First-principles data

Within r2SCAN, the Be$_\text{C}$-V$_\text{C}$ complex in diamond (C) (lowest-energy configuration for each charge state) is found to have a transition level above valence band (-1/-2) of 2.32 eV, a pressure coefficient of the transition level's height above the valence band (-1/-2) of 6 meV/GPa and a pressure coefficient of the transition level's depth below the conduction band (-1/-2) of -1 meV/GPa.

Within DD-RSH-CAM, Au$_\text{Ge}$ in alpha-GeSe [Pnma, #62] (remark: spin-orbit coupling matters here, and is left out; may be too deep; less sure for a partly filled d or f shell; a charge may not be stable; this method missed its lab check) is found to have a transition level above valence band (-1/-3) of 1.27 eV and a transition level below conduction band (-1/-3) of 0.04 eV.

Within HSE06, Ni on Mg's site in MgZn3Se4 [P-43m] (an ordered alloy) (remark: less sure for a partly filled d or f shell; the host's gap may be too narrow; this method missed its lab check) is found to have a transition level above valence band (0/-1) of 2.00 eV and a transition level below conduction band (0/-1) of 0.64 eV.

The Mg$_\text{Zn}$-Zn$_\text{Ga}$ complex in InGaZnO$_{4}$ (indium gallium zinc oxide) [P2/m, #10] (cation-ordered structure, total magnetic moment 1 μB for q = 0 and 0 μB for q = -1) was studied in DD-r2SCAN, where its transition level above valence band (0/-1) equals 1.27 eV and its transition level below conduction band (0/-1) equals 2.81 eV.